DFT results

compound & space group & theory & remark & energy of mixing from PtHg4Cu3 and PtAg4Cu3 in the Pmmm structure [meV/atom] \\
\hline
Cu$_{3}$Hg$_{2}$Ag$_{2}$Pt & Pmmm & r2SCAN+SOC & doubtful: it includes the strain energy of another functional's geometry & -30.65 \\